hexagonal MoReS4 (P-6m2) / LDA / DOS within ~0.2 eV of EF: 0.608 states/eV per atom
trigonal CoNiCu (P3m1) / LAK / DOS within ~0.2 eV of EF: 0.689 states/eV per atom / ⟨vF⟩: 4.134 10⁵ m/s / spin polarisation near the Fermi level: -62.40 % / largest atomic spin magnetic moment: 2.032 Bohr magnetons
VSe2, sheet / r²SCAN (remark: doubtful) / DOS within ~0.2 eV of EF: 0.423 states/eV per atom / largest atomic spin magnetic moment: 1.342 Bohr magnetons
orthorhombic TiCoPtAl (Pmmm) / LAK / DOS within ~0.2 eV of EF: 0.415 states/eV per atom / ⟨vF⟩: 4.325 10⁵ m/s / spin polarisation near the Fermi level: 62.35 % / largest atomic spin magnetic moment: 1.670 Bohr magnetons
hexagonal TaC (P-62m), lattice fixed to that of TaN / GGA-PBEsol / DOS within ~0.2 eV of EF: 0.667 states/eV per atom
trigonal TaReS2Se2 (P3m1) / r²SCAN+rVV10 / DOS within ~0.2 eV of EF: 0.675 states/eV per atom
FeTe2 (P-3m1) / GGA-PBE / DOS within ~0.2 eV of EF: 1.139 states/eV per atom / ⟨vF⟩: 2.449 10⁵ m/s / spin polarisation near the Fermi level: -66.73 % / largest atomic spin magnetic moment: 1.206 Bohr magnetons
hexagonal Mg2MoN2Br (P-6m2) / LDA (remark: doubtful) / DOS within ~0.2 eV of EF: 0.376 states/eV per atom